At the HSE06 + Boltzmann transport with a constant mean free path level, Lu3Ni2Ge3 (space group Cmcm) (r2SCAN-optimized geometry with lattice parameters a < b < c) (remark: not checked against measurements) shows a transverse orbital magnetoresistance Δρ/ρ (averaged over three axes, with field times mean free path at 100 T nm) of 1.0 %, a transverse orbital magnetoresistance Δρ/ρ (averaged over three axes, with field times mean free path at 1000 T nm) of 28 %, a longitudinal orbital magnetoresistance Δρ/ρ (averaged over three axes, with field times mean free path at 100 T nm) of 0.22 % and a longitudinal orbital magnetoresistance Δρ/ρ (averaged over three axes, with field times mean free path at 1000 T nm) of 4.5 %.